Calculated properties

transition-state theory on r²SCAN+rVV10 run on hydrogenated amorphous silicon carbide (SiC:H) with 42% H (modelled as Si40C44H60), reaction Si-CH3 + NH3 → Si-NH2 + CH4 of one molecule with one Si-CH3 bond, at one 1.85 Å bond picked for a low transition state, with the attacked Si bonded to 4 C, and the leaving C to 3 H and 1 Si at angles of 105°, 111° and 116° to the bond (remark: not checked against measurements; the glass is a bond-switching model; no tunnelling or back reaction) finished: log10 of the prefactor in s⁻¹ (including the zero-point term, 25 °C) = 13.5, log10 of the rate constant in s⁻¹ (once the molecule is beside the bond, 400 °C) = -2.4, log10 of the rate per bond in s⁻¹ (in equilibrium with the gas at 1 bar, 400 °C) = -8.1, log10 of the prefactor in s⁻¹ (including the zero-point term, 400 °C) = 12.5, log10 of the rate constant in s⁻¹ (once the molecule is beside the bond, 900 °C) = 3.6, log10 of the rate per bond in s⁻¹ (in equilibrium with the gas at 1 bar, 900 °C) = -2.3
transition-state theory on r²SCAN+rVV10 run on vitreous SiO2, reaction Si-O + CH3OH → Si-OCH3 + H-O of one molecule with one Si-O bond, attack at the Si of one SiO4 unit, 1.63 Å bond taken as typical, leaving O shared by 2 Si with a bridging angle of 126° (remark: not checked against measurements; a learned potential made the glass; the highest of 2 saddles; no tunnelling or back reaction) finished: log10 of the prefactor in s⁻¹ (including the zero-point term, 900 °C) = 12.7
transition-state theory on r²SCAN+rVV10 run on hydrogenated amorphous silicon carbonitride (a-SiCN:H, 39 at.% H, Si36N22C28H54 cell), reaction Si-H + NH3 → Si-NH2 + H2 of one molecule with one Si-H bond, attack at Si bearing 1 H and 3 N, leaving H attached to 1 Si, one 1.47 Å bond chosen as representative (remark: not checked against measurements; the glass is a bond-switching model; no tunnelling or back reaction) finished: log10 of the prefactor in s⁻¹ (including the zero-point term, 900 °C) = 10.9
transition-state theory on r²SCAN+rVV10 run on amorphous SiOCN with 11% H (modelled as Si40O40N18C10H14), reaction Si-C + H2O → Si-OH + H-C of one molecule with one Si-C bond, at one 1.98 Å bond picked for a low transition state, with the attacked Si bonded to 3 O and 1 C, and the leaving C to 2 H and 2 Si at angles of 101°, 102° and 140° to the bond (remark: not checked against measurements; the glass is a bond-switching model; no tunnelling or back reaction) finished: log10 of the prefactor in s⁻¹ (including the zero-point term, 25 °C) = 15.1, log10 of the rate constant in s⁻¹ (once the molecule is beside the bond, 400 °C) = 10.3, log10 of the rate per bond in s⁻¹ (in equilibrium with the gas at 1 bar, 400 °C) = 0.2, log10 of the prefactor in s⁻¹ (including the zero-point term, 400 °C) = 14.3, log10 of the rate constant in s⁻¹ (once the molecule is beside the bond, 900 °C) = 11.8, log10 of the rate per bond in s⁻¹ (in equilibrium with the gas at 1 bar, 900 °C) = 2.3
transition-state theory on r²SCAN+rVV10 run on hydrogenated amorphous silicon carbonitride (a-SiCN:H, 21 at.% H, Si46N32C26H28 cell), reaction Si-H + HF → Si-F + H2 of one molecule with one Si-H bond, one 1.47 Å bond chosen for a low-energy saddle point, first coordination shell 1 H + 2 N + 1 C around the attacked Si and 1 Si around the leaving H (remark: not checked against measurements; the glass is a bond-switching model; other bonds change too; the highest of 3 saddles; the H passes by way of another atom; a higher saddle may lie on the way; no tunnelling or back reaction) finished: log10 of the prefactor in s⁻¹ (including the zero-point term, 25 °C) = 13.8, log10 of the prefactor in s⁻¹ (including the zero-point term, 400 °C) = 13.1, log10 of the prefactor in s⁻¹ (including the zero-point term, 900 °C) = 12.9
transition-state theory on r²SCAN+rVV10 run on H-free amorphous silicon oxycarbide with 9 at.% C (Si42C10O64 model), reaction Si-C + HF → Si-F + H-C of one molecule with one Si-C bond, for one 2.05 Å bond picked to give a low-energy transition state, where C bonded to 4 Si (at 100°, 101° and 113° to the bond) is displaced from Si bonded to 2 O and 2 C (remark: not checked against measurements; the glass is a bond-switching model; no tunnelling or back reaction) finished: log10 of the prefactor in s⁻¹ (including the zero-point term, 25 °C) = 12.6, log10 of the rate constant in s⁻¹ (once the molecule is beside the bond, 400 °C) = 2.8, log10 of the rate per bond in s⁻¹ (in equilibrium with the gas at 1 bar, 400 °C) = -0.8, log10 of the prefactor in s⁻¹ (including the zero-point term, 400 °C) = 12.1, log10 of the rate constant in s⁻¹ (once the molecule is beside the bond, 900 °C) = 6.6, log10 of the rate per bond in s⁻¹ (in equilibrium with the gas at 1 bar, 900 °C) = 2.0
transition-state theory on r²SCAN+rVV10 run on OSG (SiCOH) with one methyl group per Si atom (modeled as Si22C22O33H66), reaction Si-O + HF → Si-F + H-O of one molecule with one Si-O bond, attack at the Si of one SiO3C1 unit, 1.63 Å bond picked for low saddle-point energy, leaving O shared by 2 Si with a bridging angle of 132° (remark: not checked against measurements; the glass is a bond-switching model; the highest of 2 saddles; a higher saddle may lie on the way; no tunnelling or back reaction) finished: log10 of the prefactor in s⁻¹ (including the zero-point term, 900 °C) = 12.0
transition-state theory on r²SCAN+rVV10 run on OSG (SiCOH) with two methyl groups per three Si atoms (modeled as Si27C18O45H54), reaction Si-CH3 + H2O → Si-OH + CH4 of one molecule with one Si-CH3 bond, for one representative 1.84 Å Si–C bond, attacked Si coordinated by 3 O and 1 C, leaving C by 3 H and 1 Si, at 109°, 110° and 113° to the breaking bond (remark: not checked against measurements; the glass is a bond-switching model; no tunnelling or back reaction) finished: log10 of the prefactor in s⁻¹ (including the zero-point term, 25 °C) = 13.3, log10 of the rate constant in s⁻¹ (once the molecule is beside the bond, 400 °C) = -3.8, log10 of the rate per bond in s⁻¹ (in equilibrium with the gas at 1 bar, 400 °C) = -7.9, log10 of the prefactor in s⁻¹ (including the zero-point term, 400 °C) = 12.1, log10 of the rate constant in s⁻¹ (once the molecule is beside the bond, 900 °C) = 2.6, log10 of the rate per bond in s⁻¹ (in equilibrium with the gas at 1 bar, 900 °C) = -2.4
transition-state theory on r²SCAN+rVV10 run on vitreous Hf2Si2O5N2, reaction Hf-N + H2O → Hf-OH + H-N of one molecule with one Hf-N bond, for one 2.01 Å bond picked to give a low-energy transition state, where N bonded to 4 Hf (at 96°, 103° and 151° to the bond) is displaced from Hf bonded to 3 O and 2 N (remark: not checked against measurements; a learned potential made the glass; other bonds change too; the attacked bond doesn't fully break; no tunnelling or back reaction) finished: log10 of the prefactor in s⁻¹ (including the zero-point term, 25 °C) = 14.6, log10 of the prefactor in s⁻¹ (including the zero-point term, 400 °C) = 13.7, log10 of the prefactor in s⁻¹ (including the zero-point term, 900 °C) = 13.5
transition-state theory on r²SCAN+rVV10 run on vitreous TiO2, reaction Ti-O + H2O → Ti-OH + H-O of one molecule with one Ti-O bond, attack at the Ti of one TiO6 unit, 1.77 Å bond taken as typical, leaving O shared by 2 Ti with a bridging angle of 155° (remark: not checked against measurements; a learned potential made the glass; other bonds change too; includes the molecule's move from another atom, where it may react more easily; rough, as the saddle's unstable mode wasn't resolved; the attacked bond doesn't fully break; no tunnelling or back reaction) finished: log10 of the prefactor in s⁻¹ (including the zero-point term, 25 °C) = 13.6, log10 of the prefactor in s⁻¹ (including the zero-point term, 400 °C) = 13.4, log10 of the prefactor in s⁻¹ (including the zero-point term, 900 °C) = 13.4
transition-state theory on r²SCAN+rVV10 run on organosilicate glass (SiCOH) with CH3/Si = 1/3 (Si30C10O55H30 model), reaction Si-O + HF → Si-F + H-O of one molecule with one Si-O bond, attack at the Si of one SiO4 unit, 1.61 Å bond taken as typical, leaving O shared by 2 Si with a bridging angle of 132° (remark: not checked against measurements; the glass is a bond-switching model; the highest of 2 saddles; no tunnelling or back reaction) finished: log10 of the prefactor in s⁻¹ (including the zero-point term, 900 °C) = 12.0
transition-state theory on r²SCAN+rVV10 run on BPSG (Si28B6P4O75 model, Si:B:P = 14:3:2), reaction P=O + H2O → P(OH)-OH of one molecule with one P=O bond, at one 1.46 Å bond picked for a low product, with the attacked P bonded to 4 O, and the double bond's O to 1 P (remark: not checked against measurements; the glass is a bond-switching model; other bonds change too; includes the molecule's move from another atom, where it may react more easily; no tunnelling or back reaction) finished: log10 of the prefactor in s⁻¹ (including the zero-point term, 25 °C) = 14.8, log10 of the rate constant in s⁻¹ (once the molecule is beside the bond, 400 °C) = -4.3, log10 of the prefactor in s⁻¹ (including the zero-point term, 400 °C) = 14.0, log10 of the rate constant in s⁻¹ (once the molecule is beside the bond, 900 °C) = 3.3, log10 of the prefactor in s⁻¹ (including the zero-point term, 900 °C) = 13.8
transition-state theory on r²SCAN+rVV10 run on PSG with a 1:8 P:Si atomic ratio (modeled as Si32P4O74), reaction P=O + H2O → P(OH)-OH of one molecule with one P=O bond, for one 1.45 Å P=O bond chosen for a low-energy transition state, attacked P bonded to 4 O, double-bonded O to 1 P (remark: not checked against measurements; the glass is a bond-switching model; no tunnelling or back reaction) finished: log10 of the prefactor in s⁻¹ (including the zero-point term, 25 °C) = 14.2, log10 of the rate constant in s⁻¹ (once the molecule is beside the bond, 400 °C) = 3.7, log10 of the rate per bond in s⁻¹ (in equilibrium with the gas at 1 bar, 400 °C) = -0.2, log10 of the prefactor in s⁻¹ (including the zero-point term, 400 °C) = 13.2, log10 of the rate constant in s⁻¹ (once the molecule is beside the bond, 900 °C) = 7.4, log10 of the rate per bond in s⁻¹ (in equilibrium with the gas at 1 bar, 900 °C) = 2.1